Crystal  Space group  Case  Theory  Remark  Fermi contact term for ⁶⁹Ga [MHz]  Axial hyperfine coupling constant b of ⁶⁹Ga (with A∥ = a + 2b) [MHz]
wurtzite gallium nitride  -  nearest-neighbor Mn(Ga)–Sc(Ga) pair, charge 0, spin 2, about Cs symmetry, nucleus: Ga with 4 N at 1.94 to 1.96 Å, 3.12 Å from the atom with the most spin, mean of 2 alike  DD-PBE0 on HSE06 geometries  the isotropic part lacks core polarization  10.5  0.74
beta-gallium oxide  C2/m  Hg(Ga) center, charge 0, spin 1/2, on the Ga site with 6 O at a mean 2.00 Å, about C1 symmetry, nucleus: Ga with 4 O at 1.83 to 1.85 Å, 3.32 Å from the atom with the most spin  HSE  the isotropic part lacks core polarization  -28.3  1.54